Simulation summary

A Ga atom (neighbours O at 1.83, 1.86, 1.88 and 1.89 Å; nearest metal Ga at 3.10 Å; 2.83 Å from the defect) at interstitial H (charge 0; as H on metal; nearest metals Zn at 1.8 Å, Ga at 2.5 Å, Ga at 2.6 Å, Ga at 2.8 Å and Zn at 2.9 Å) in amorphous-phase InGaZnO4 was studied in HSE06 on r²SCAN geometries (remark: a learned potential made the glass; the structure isn't a minimum in HSE06; this form is never the stable one in HSE06), where its net s spin on the atom (in its PAW sphere) equals -0.001 electrons, its net p spin on the atom (in its PAW sphere) equals -0.002 electrons and its net d spin on the atom (in its PAW sphere) equals 0.000 electrons.